| crystal | symmetry | method | result |
|---|---|---|---|
| In2 Na3 Ni1 O6 | C2/m | r2SCAN+U | electrons per atom (filled shells, Ni 3d) 8.1; band centre from the valence band top (filled shells, Ni 3d) -3.22 eV; electrons per atom (filled shells, In 5s) 0.6; band centre from the valence band top (filled shells, In 5s) -4.84 eV; electrons per atom (filled shells, In 5p) 0.7; band centre from the valence band top (filled shells, In 5p) -3.27 eV |
| C13H15CdI2N5 | P-1 | r2SCAN+rVV10 | electrons per atom (filled shells, H 1s) 0.7; band centre from the valence band top (filled shells, H 1s) -5.57 eV; electrons per atom (filled shells, I 5p) 5.6; band centre from the valence band top (filled shells, I 5p) -0.65 eV |
| Ba2AgAl | P21/m | DFT (r2SCAN) | electrons per atom (filled shells, Ba 5p) 6.0; band centre from the Fermi level (filled shells, Ba 5p) -14.36 eV; electrons per atom (filled shells, Ag 4d) 9.9; band centre from the Fermi level (filled shells, Ag 4d) -5.05 eV; electrons per atom (filled shells, Al 3p) 3.3; band centre from the Fermi level (filled shells, Al 3p) -1.10 eV |
| Ca4 Mg1 Ru1 | C2/c | DFT (r2SCAN) | electrons per atom (filled shells, Ru 4d) 8.1; band centre from the Fermi level (filled shells, Ru 4d) -1.52 eV |
| Ru2 Ta1 Zn1 | Fm-3m | DFT (r2SCAN) | electrons per atom (filled shells, Ta 5d) 3.8; band centre from the Fermi level (filled shells, Ta 5d) -2.75 eV; electrons per atom (filled shells, Ru 4d) 7.5; band centre from the Fermi level (filled shells, Ru 4d) -2.19 eV; electrons per atom (filled shells, Zn 3d) 9.9; band centre from the Fermi level (filled shells, Zn 3d) -6.75 eV |
| ordered KTe0.5Se0.5 | Pnma | r2SCAN+rVV10 | electrons per atom (filled shells, Se 4p) 4.9; band centre from the valence band top (filled shells, Se 4p) -1.90 eV |
| Ba2 O6 W1 Zr1 | I4/mmm | r2SCAN+U | electrons per atom (filled shells, Ba 5p) 5.9; band centre from the valence band top (filled shells, Ba 5p) -12.63 eV; electrons per atom (filled shells, Zr 4d) 1.9; band centre from the valence band top (filled shells, Zr 4d) -4.88 eV; electrons per atom (filled shells, W 5d) 3.5; band centre from the valence band top (filled shells, W 5d) -4.04 eV |
| Cs1 Cu1 Te1 | C2/m | r2SCAN+rVV10 | electrons per atom (filled shells, Te 5p) 5.1; band centre from the valence band top (filled shells, Te 5p) -3.12 eV |
| Co2Zr3B2N3 | I4/mmm | DFT (r2SCAN) | electrons per atom (filled shells, Co 3d) 7.8; band centre from the Fermi level (filled shells, Co 3d) -2.26 eV; electrons per atom (filled shells, Zr 4d) 2.5; band centre from the Fermi level (filled shells, Zr 4d) -4.06 eV; electrons per atom (filled shells, B 2p) 2.4; band centre from the Fermi level (filled shells, B 2p) -4.79 eV |
| Ca2 Cr1 O6 Rh1 | P2_1/c | r2SCAN+U | electrons per atom (filled shells, Cr 3d) 4.0; band centre from the Fermi level (filled shells, Cr 3d) -3.12 eV; electrons per atom (filled shells, Rh 4d) 6.9; band centre from the Fermi level (filled shells, Rh 4d) -3.95 eV; electrons per atom (filled shells, O 2p) 5.0; band centre from the Fermi level (filled shells, O 2p) -3.36 eV |
| orthoferrite YbFeO3 | - | r2SCAN+U | electrons per atom (filled shells, O 2p) 5.0; band centre from the valence band top (filled shells, O 2p) -2.57 eV |
| Fe1 Mg1 O6 Si2 | C2/c | r2SCAN+U | electrons per atom (filled shells, Fe 3d) 6.2; band centre from the valence band top (filled shells, Fe 3d) -3.34 eV; electrons per atom (filled shells, Si 3p) 0.9; band centre from the valence band top (filled shells, Si 3p) -6.71 eV; electrons per atom (filled shells, O 2p) 5.2; band centre from the valence band top (filled shells, O 2p) -4.97 eV |
| HfZr3C2S2 | P3m1 | DFT (r2SCAN) | electrons per atom (filled shells, Hf 5d) 2.9; electrons per atom (filled shells, Zr 4d) 2.9; band centre from the Fermi level (filled shells, Zr 4d) -3.68 eV; electrons per atom (filled shells, C 2p) 3.3; band centre from the Fermi level (filled shells, C 2p) -3.72 eV; electrons per atom (filled shells, S 3p) 4.6 |
| Mg2 Pd3 Zn6 | P-1 | DFT (r2SCAN) | electrons per atom (filled shells, Pd 4d) 9.6; band centre from the Fermi level (filled shells, Pd 4d) -3.42 eV; electrons per atom (filled shells, Zn 3d) 10; band centre from the Fermi level (filled shells, Zn 3d) -7.71 eV |
| Ta8Tc | I4/mmm | DFT (r2SCAN) | electrons per atom (filled shells, Ta 5d) 4.0; band centre from the Fermi level (filled shells, Ta 5d) -1.87 eV; electrons per atom (filled shells, Tc 4d) 6.1; band centre from the Fermi level (filled shells, Tc 4d) -2.32 eV |
| Al1 Hf1 Pd14 | P4/mmm | DFT (r2SCAN) | electrons per atom (filled shells, Hf 5d) 2.6; band centre from the Fermi level (filled shells, Hf 5d) -3.39 eV; electrons per atom (filled shells, Pd 4d) 9.3; band centre from the Fermi level (filled shells, Pd 4d) -2.66 eV; electrons per atom (filled shells, Al 3p) 2.0; band centre from the Fermi level (filled shells, Al 3p) -3.92 eV |
| maricite-type AgMgVO4 | - | DFT (r2SCAN) | electrons per atom (filled shells, Ag 4d) 9.9; band centre from the valence band top (filled shells, Ag 4d) -1.63 eV; electrons per atom (filled shells, V 3d) 3.0; band centre from the valence band top (filled shells, V 3d) -4.19 eV; electrons per atom (filled shells, O 2p) 5.0; band centre from the valence band top (filled shells, O 2p) -3.31 eV |
| Nb14 Pt1 Ta1 | Cmmm | DFT (r2SCAN) | electrons per atom (filled shells, Ta 5d) 4.0; band centre from the Fermi level (filled shells, Ta 5d) -1.69 eV; electrons per atom (filled shells, Nb 4d) 4.2; band centre from the Fermi level (filled shells, Nb 4d) -1.72 eV; electrons per atom (filled shells, Pt 5d) 8.7; band centre from the Fermi level (filled shells, Pt 5d) -4.23 eV |
| CoBe4Ga | F-43m | DFT (r2SCAN) | electrons per atom (filled shells, Co 3d) 7.9; band centre from the valence band top (filled shells, Co 3d) -1.90 eV; electrons per atom (filled shells, Ga 4s) 0.6; band centre from the valence band top (filled shells, Ga 4s) -8.53 eV; electrons per atom (filled shells, Ga 4p) 1.9; band centre from the valence band top (filled shells, Ga 4p) -5.13 eV |
| Mo1 Ru1 Ta1 V1 | P4mm | DFT (r2SCAN) | electrons per atom (filled shells, Ru 4d) 7.3; band centre from the Fermi level (filled shells, Ru 4d) -3.26 eV |
| β-HfNBr | R-3m | r2SCAN+rVV10 | electrons per atom (filled shells, Hf 5d) 2.0; band centre from the valence band top (filled shells, Hf 5d) -3.42 eV; electrons per atom (filled shells, N 2p) 4.2; band centre from the valence band top (filled shells, N 2p) -2.85 eV; electrons per atom (filled shells, Br 4p) 5.3; band centre from the valence band top (filled shells, Br 4p) -2.66 eV |
| P3 S1 Te3 Y8 | R-3m | r2SCAN+rVV10 | electrons per atom (filled shells, Y 4d) 2.1; electrons per atom (filled shells, P 3p) 3.9; band centre from the Fermi level (filled shells, P 3p) -3.43 eV; electrons per atom (filled shells, Te 5s) 1.6; band centre from the Fermi level (filled shells, Te 5s) -12.46 eV; electrons per atom (filled shells, Te 5p) 4.5 |
| Ag1 Ru2 Y3 | P4/mmm | DFT (r2SCAN) | electrons per atom (filled shells, Y 4d) 2.1; band centre from the Fermi level (filled shells, Y 4d) -1.87 eV; electrons per atom (filled shells, Ru 4d) 7.5; band centre from the Fermi level (filled shells, Ru 4d) -1.62 eV; electrons per atom (filled shells, Ag 4d) 9.8; band centre from the Fermi level (filled shells, Ag 4d) -5.21 eV |
| I2 Pd1 Se4 Te2 | P-1 | r2SCAN+rVV10 | electrons per atom (filled shells, Pd 4d) 9.2; band centre from the valence band top (filled shells, Pd 4d) -2.45 eV; electrons per atom (filled shells, Te 5s) 1.9; band centre from the valence band top (filled shells, Te 5s) -11.36 eV; electrons per atom (filled shells, Te 5p) 3.6; band centre from the valence band top (filled shells, Te 5p) -3.49 eV |
| La1 Mg4 Sn2 | P4_2/mnm | DFT (r2SCAN) | electrons per atom (filled shells, Sn 5p) 4.0; band centre from the Fermi level (filled shells, Sn 5p) -2.61 eV |
| Br2 Cl1 Cu2 Rb1 | Cmcm | r2SCAN+rVV10 | electrons per atom (filled shells, Rb 4p) 6.0; band centre from the valence band top (filled shells, Rb 4p) -10.89 eV; electrons per atom (filled shells, Cu 3d) 9.9; band centre from the valence band top (filled shells, Cu 3d) -1.01 eV; electrons per atom (filled shells, Br 4p) 5.6; band centre from the valence band top (filled shells, Br 4p) -3.42 eV |
| YWMnSi2 | I-4m2 | DFT (r2SCAN) | electrons per atom (filled shells, Si 3p) 3.1; band centre from the Fermi level (filled shells, Si 3p) -3.56 eV |
| As1 O4 V1 | P2_1/c | DFT (r2SCAN) | electrons per atom (filled shells, V 3d) 3.1; band centre from the valence band top (filled shells, V 3d) -2.48 eV; electrons per atom (filled shells, As 4s) 0.5; band centre from the valence band top (filled shells, As 4s) -10.87 eV; electrons per atom (filled shells, As 4p) 1.2; band centre from the valence band top (filled shells, As 4p) -7.17 eV |
| In1 Mg1 Sn6 | P4/mmm | DFT (r2SCAN) | electrons per atom (filled shells, In 5s) 1.5; band centre from the Fermi level (filled shells, In 5s) -4.36 eV; electrons per atom (filled shells, In 5p) 1.6; band centre from the Fermi level (filled shells, In 5p) -4.23 eV; electrons per atom (filled shells, Sn 5s) 1.7; band centre from the Fermi level (filled shells, Sn 5s) -6.61 eV |
| O-form P2O5 | - | DFT (r2SCAN) | electrons per atom (filled shells, P 3p) 1.1; band centre from the valence band top (filled shells, P 3p) -5.72 eV; electrons per atom (filled shells, O 2p) 4.9; band centre from the valence band top (filled shells, O 2p) -2.86 eV |
| Mg2Au5Zn | Pbam | DFT (r2SCAN) | electrons per atom (filled shells, Au 5d) 9.8; band centre from the Fermi level (filled shells, Au 5d) -4.94 eV; electrons per atom (filled shells, Zn 3d) 10; band centre from the Fermi level (filled shells, Zn 3d) -7.78 eV |
| Cl3 Mn1 Na1 | R-3 | r2SCAN+U | electrons per atom (filled shells, Mn 3d) 5.2; band centre from the valence band top (filled shells, Mn 3d) -2.67 eV; electrons per atom (filled shells, Cl 3p) 5.7; band centre from the valence band top (filled shells, Cl 3p) -2.19 eV |